Computed values

[r2SCAN meta-GGA] FeNi₂ZnN (iron nickel zinc nitride) (P4/mmm) (remark: without LO-TO splitting): highest-frequency Γ mode without LO–TO splitting = 692 cm^-1
[r2SCAN meta-GGA] KMgCuSe₂ (potassium magnesium copper selenide) (P2/c), at p = 2 GPa (remark: without LO-TO splitting): highest-frequency Γ mode without LO–TO splitting = 367 cm^-1